First-principles data

Calculations on intermetallic La4RuIn2 in P21/m with r²SCAN yield an electrons per atom (filled shells, In 5s) of 1.2, a band centre from the Fermi level (filled shells, In 5s) of -5.41 eV, an electrons per atom (filled shells, In 5p) of 2.2 and a band centre from the Fermi level (filled shells, In 5p) of -1.41 eV. With r²SCAN, we obtain for intermetallic PuCu6Al6 in Immm an electrons per atom (filled shells, Al 3p) of 2.3 and a band centre from the Fermi level (filled shells, Al 3p) of -3.74 eV. Calculations on the hafnium nickel germanide HfNi9Ge2 in P4/mmm with r²SCAN yield an electrons per atom (filled shells, Hf 5d) of 3.3, a band centre from the Fermi level (filled shells, Hf 5d) of -3.25 eV, an electrons per atom (filled shells, Ni 3d) of 8.9, a band centre from the Fermi level (filled shells, Ni 3d) of -1.97 eV, an electrons per atom (filled shells, Ge 4s) of 1.5 and a band centre from the Fermi level (filled shells, Ge 4s) of -9.83 eV. With r²SCAN, we obtain for Y3NiIn3Si2 in P-62m an electrons per atom (filled shells, In 5p) of 2.2, a band centre from the Fermi level (filled shells, In 5p) of -3.58 eV, an electrons per atom (filled shells, Si 3p) of 3.0 and a band centre from the Fermi level (filled shells, Si 3p) of -3.03 eV. Calculations on La2Pt3Ge4Si in P-4m2 with r²SCAN yield an electrons per atom (filled shells, Ge 4s) of 1.4, a band centre from the Fermi level (filled shells, Ge 4s) of -9.13 eV, an electrons per atom (filled shells, Ge 4p) of 2.7, a band centre from the Fermi level (filled shells, Ge 4p) of -3.90 eV, an electrons per atom (filled shells, Si 3p) of 2.5 and a band centre from the Fermi level (filled shells, Si 3p) of -4.35 eV. Calculations on Sr4BiNTe in I4mm with r2SCAN+rVV10 yield an electrons per atom (filled shells, Te 5s) of 1.8, a band centre from the valence band top (filled shells, Te 5s) of -11.21 eV, an electrons per atom (filled shells, Te 5p) of 5.3 and a band centre from the valence band top (filled shells, Te 5p) of -2.90 eV. With r²SCAN, we obtain for intermetallic FePd2 in I4/mmm an electrons per atom (filled shells, Fe 3d) of 6.5, a band centre from the Fermi level (filled shells, Fe 3d) of -3.48 eV, an electrons per atom (filled shells, Pd 4d) of 9.3 and a band centre from the Fermi level (filled shells, Pd 4d) of -3.07 eV. With r²SCAN, we obtain for intermetallic Sc3Cu3Bi4 in I-43d an electrons per atom (filled shells, Sc 3d) of 1.8, a band centre from the valence band top (filled shells, Sc 3d) of -1.90 eV, an electrons per atom (filled shells, Cu 3d) of 9.7, a band centre from the valence band top (filled shells, Cu 3d) of -3.56 eV, an electrons per atom (filled shells, Bi 6s) of 1.8 and a band centre from the valence band top (filled shells, Bi 6s) of -11.20 eV. With r2SCAN+U, we obtain for the thallium strontium uranium fluoride Tl2SrUF8 in Pmmm an electrons per atom (filled shells, Tl 6s) of 1.9, a band centre from the valence band top (filled shells, Tl 6s) of -3.25 eV, an electrons per atom (filled shells, Tl 6p) of 0.4, a band centre from the valence band top (filled shells, Tl 6p) of -4.48 eV, an electrons per atom (filled shells, U 6d) of 1.1 and a band centre from the valence band top (filled shells, U 6d) of -5.69 eV. With r2SCAN+rVV10, we obtain for the strontium indium bismuth arsenide Sr2InBiAs in P21/m an electrons per atom (filled shells, In 5s) of 1.3, a band centre from the Fermi level (filled shells, In 5s) of -5.61 eV, an electrons per atom (filled shells, In 5p) of 2.1, an electrons per atom (filled shells, Bi 6s) of 1.8, a band centre from the Fermi level (filled shells, Bi 6s) of -10.78 eV and an electrons per atom (filled shells, Bi 6p) of 3.9. With r2SCAN+U+rVV10, we obtain for LiMnH4P4O14 in P-1 an electrons per atom (filled shells, Mn 3d) of 4.8, a band centre from the valence band top (filled shells, Mn 3d) of -3.27 eV, an electrons per atom (filled shells, H 1s) of 0.4, a band centre from the valence band top (filled shells, H 1s) of -7.73 eV, an electrons per atom (filled shells, P 3p) of 1.1 and a band centre from the valence band top (filled shells, P 3p) of -5.93 eV. Calculations on the francium copper chloride Fr2CuCl5 in I4mm with r2SCAN+rVV10 yield an electrons per atom (filled shells, Cu 3d) of 9.3, a band centre from the valence band top (filled shells, Cu 3d) of -3.01 eV, an electrons per atom (filled shells, Cl 3p) of 5.5 and a band centre from the valence band top (filled shells, Cl 3p) of -1.87 eV.